Simulation summary

Compound	Symmetry	System	experiment	Method	Remark	Result
Co₂TiZr₂Si₃	Cmc2₁	+2% equibiaxial strain in (001)	-	AM05	-	DOS within ~0.4 eV of EF 0.811 states/eV per atom
FePb4	P4/mcc	-	-	MS1	doubtful	DOS within ~0.4 eV of EF 0.478 states/eV per atom
Ir₁₃Mn₃	Amm2	-	-	DFT (PBEsol)	not the ground state	DOS within ~0.4 eV of EF 0.972 states/eV per atom; DOS spin polarization near EF 8.53 %; polycrystalline shear modulus in the Voigt-Reuss-Hill approximation 211.2 GPa; Hill-averaged Young's modulus 516.8 GPa; maximum local spin moment 2.432 μB; Poisson's ratio νH in the Hill approximation 0.223
Si₃CGe₂	P-4m2	-	-	DFT (PBEsol)	-	DOS within ~0.4 eV of EF 0.116 states/eV per atom
TiV3Te8	R-3m	spins parallel	-	r2SCAN+D3(BJ)	-	DOS within ~0.4 eV of EF 0.505 states/eV per atom; DOS spin polarization near EF 53.66 %; maximum local spin moment 1.560 μB
MgZr2ScRu2	P4mm	-	-	DFT (PBEsol)	-	DOS within ~0.4 eV of EF 0.673 states/eV per atom; energy difference ΔE with respect to the I4mm ordered configuration -13.17 meV/atom
Ge₂Sn₇C₃	Cm	-	-	DFT (PBEsol)	-	DOS within ~0.4 eV of EF 0.343 states/eV per atom
In3S4	Fd-3m	+1% uniaxial strain along [001], other dimensions held	-	r2SCAN meta-GGA	-	DOS within ~0.4 eV of EF 0.332 states/eV per atom; E_strain 0.537 meV/atom; applied uniaxial stress (σ > 0 for tension) 0.748 GPa
Sn₃Cu₅Ni₄	P3m1	+1% (11-20) biaxial strain, out-of-plane dimension fixed	-	HSE06 hybrid DFT	-	DOS within ~0.4 eV of EF 0.332 states/eV per atom; E_strain 2.617 meV/atom; avg. in-plane stress (+ = tension) 3.027 GPa
Ga₈NAs₄Sb₃	R3m	-	-	DFT (PBEsol)	-	DOS within ~0.4 eV of EF 0.096 states/eV per atom
NbHf₄S₈Te₂	P3m1	+2% axial strain in the [11-20] direction	-	HSE06 hybrid DFT	-	DOS within ~0.4 eV of EF 0.249 states/eV per atom
InAu₆Cr	P4/mmm	ISPIN = 1	-	r2SCAN-L	-	DOS within ~0.4 eV of EF 1.023 states/eV per atom
TaMo₂WO₈	P2/m	shear strain of +1.12% between the [100] and [001] directions	-	DFT (PBEsol)	-	DOS within ~0.4 eV of EF 0.416 states/eV per atom; E_strain 1.340 meV/atom; shear stress 3.523 GPa
Ta6MoW4Ir	Imm2	-	-	DFT (PBEsol)	-	DOS within ~0.4 eV of EF 0.499 states/eV per atom
HfZrPd12In2	I4/mmm	-	-	DFT (PBEsol)	-	DOS within ~0.4 eV of EF 0.458 states/eV per atom; polycrystalline shear modulus in the Voigt-Reuss-Hill approximation 73.94 GPa; Hill-averaged Young's modulus 195.6 GPa; C11 300.1 GPa; C12 102.3 GPa; C13 151.8 GPa
Ga₅Fe	I4/mcm	-	-	r2SCAN meta-GGA	-	DOS within ~0.4 eV of EF 0.391 states/eV per atom; DOS spin polarization near EF -36.90 %; polycrystalline shear modulus in the Voigt-Reuss-Hill approximation 44.33 GPa; Hill-averaged Young's modulus 112.9 GPa; C11 147.9 GPa; C12 40.78 GPa
Ga₃U	Pm-3m	-	ordered moment 0.82 μB (AuCu3 type, for U)	HSE06 hybrid DFT	-	DOS within ~0.4 eV of EF 0.292 states/eV per atom; maximum local spin moment 2.314 μB
W₂TiCr₂N₅	P3m1	P3m1 atomic arrangement with 10% mixed pairs	-	DFT (PBEsol)	-	DOS within ~0.4 eV of EF 0.615 states/eV per atom; DOS spin polarization near EF 6.41 %; maximum local spin moment 0.294 μB
Ni₅PdTe₆Se₂	R3m	+2% (0001) biaxial strain, out-of-plane dimension fixed	-	r2SCAN meta-GGA	-	DOS within ~0.4 eV of EF 0.614 states/eV per atom; E_strain 8.889 meV/atom; avg. in-plane stress (+ = tension) 3.372 GPa
HfNi	P31m	-	-	DFT (PBEsol)	-	DOS within ~0.4 eV of EF 0.924 states/eV per atom
Cr₅CuSe₈	F-43m	-2.4% equibiaxial strain in (001)	-	DFT (PBEsol)	-	DOS within ~0.4 eV of EF 0.296 states/eV per atom; DOS spin polarization near EF 87.51 %; maximum local spin moment 3.276 μB; E_strain 6.683 meV/atom; avg. in-plane stress (+ = tension) -2.304 GPa
MnRuSr₂O₆	I4/m	-	-	r2SCAN meta-GGA	not the ground state; doubtful: the run may have ended in a false, metastable or unconverged electronic or spin state	DOS within ~0.4 eV of EF 0.544 states/eV per atom; DOS spin polarization near EF 19.88 %
Rh₂CrZr	Pmmm	-	-	PBEsol+SOC	-	DOS within ~0.4 eV of EF 0.875 states/eV per atom; maximum local spin moment 3.008 μB; largest single-atom μ_orb (magnitude) 0.008 μB
Hg₂Cu₉Ge	P4/mmm	with the lattice vectors of Cu₉Zn₂Ge	-	r2SCAN+SOC	-	DOS within ~0.4 eV of EF 0.237 states/eV per atom
NiCoRu₆Mo₄	Cm	+1.5% axial strain in the [001] direction	-	BEEF-vdW	-	DOS within ~0.4 eV of EF 1.076 states/eV per atom
RuScHf	Pmmm	+1.5% axial strain along [010] at fixed cross-section	-	DFT (PBEsol)	-	DOS within ~0.4 eV of EF 0.811 states/eV per atom; E_strain 2.557 meV/atom; applied uniaxial stress (σ > 0 for tension) 3.146 GPa
Nb3VTe8	P-6m2	-	-	DFT (PBEsol)	-	DOS within ~0.4 eV of EF 0.735 states/eV per atom; DOS spin polarization near EF -2.55 %; maximum local spin moment 1.235 μB
ZrAuSn	Pnma	-	-	TM	-	DOS within ~0.4 eV of EF 0.444 states/eV per atom
Zn₉Te₂SeC₉	P-62m	-	-	SCAN+rVV10	-	DOS within ~0.4 eV of EF 0.305 states/eV per atom
ordered WPbS₂.₅Se₁.₅	P3m1	at a pressure of 1.5 GPa	-	r2SCAN+rVV10	-	DOS within ~0.4 eV of EF 0.397 states/eV per atom
ordered Y₃Ag₂Al₀.₅Ga₀.₅	C2/m	+2.4% equibiaxial strain in (010)	-	r2SCAN+rVV10	-	DOS within ~0.4 eV of EF 0.733 states/eV per atom
Cu₁₆AuAg₃Hf₄	P-43m	at a pressure of 1.5 GPa	-	TM	-	DOS within ~0.4 eV of EF 0.440 states/eV per atom